First-principles data

1. monoclinic hafnium oxide, substitutional N impurity at the O site adjacent to an interstitial F atom, charge -1, spin 1/2, on the O site with 3 Hf at a mean 2.08 Å, about C1 symmetry, nucleus: O with 4 Hf at 2.12 to 2.29 Å, 2.65 Å from the atom with the most spin: hybrid DFT (HSE06) (remark: this charge is never the stable one) net p-electron spin within the atom's projector augmented-wave sphere 0.017 electrons